freestanding (010)-oriented HfO$_2$ thin film 7 cation layers thick, cut from the ferroelectric orthorhombic Pca2_1 phase, bulk P ∥ c, clean slab by r2SCAN+rVV10 (remark: not checked against measurements) → average nearest-neighbour bond length in cation plane 7 starting from the higher-vacuum-level face 2.056 Å
freestanding (101)-oriented Hf$_{0.5}$Zr$_{0.5}$O$_2$ thin film 8 cation layers thick, cut from the ferroelectric orthorhombic Pca2_1 phase, polar axis along c, alternating Hf and Zr planes, 4 H$_2$O adsorbed per 37 Å² surface cell on each side by r2SCAN+rVV10 (remark: not checked against measurements; it may have no barrier to the lower form; only metastable) → average bond length in cation layer 7 from the positive polar surface 2.135 Å, average bond length in cation layer 8 from the positive polar surface 2.131 Å
freestanding (101)-oriented ZrO$_2$ thin film 8 cation layers thick, cut from the ferroelectric orthorhombic Pca2_1 phase, polar axis: c, biaxial strain: -3%, adsorbates: none, face labels: by as-cut polarization by r2SCAN+rVV10 (remark: not checked against measurements; the film left that phase as it relaxed, and what it became depends on the search) → average bond length in cation layer 7 from the positive polar surface 2.112 Å, average bond length in cation layer 8 from the positive polar surface 2.093 Å